We ran TASK on BrCl in Cmcm and found that its hole conductivity effective mass (directional harmonic mean) is 1.654 m0.
We ran GAM on Pb8Cd2TeS3Se6 in Pm and found that its hole conductivity effective mass (directional harmonic mean) is 0.270 m0.
When K3NaH4S4 in P1 is calculated with TASK (remark: doubtful), the hole conductivity effective mass (directional harmonic mean) is 4.352 m0.
We ran r²SCAN on HgP2 in Pna2_1 and found that its hole conductivity effective mass (directional harmonic mean) is 0.433 m0.
When HfZrSSe3 in Cm is calculated with rVV10, the hole conductivity effective mass (directional harmonic mean) is 0.480 m0, the G_Hill is 23.00 GPa, the Hill Young's modulus EH is 56.90 GPa and the polycrystalline Poisson's ratio ν (Hill average) is 0.237.
When Sr3PbO4 in Pm-3m is calculated with SCAN, the hole conductivity effective mass (directional harmonic mean) is 0.176 m0.
When Sc2SiGeO7 in Imma is calculated with PBEsol, the hole conductivity effective mass (directional harmonic mean) is 1.596 m0.
We ran r²SCAN on HgZn3STe3 in Amm2 and found that its hole conductivity effective mass (directional harmonic mean) is 0.172 m0.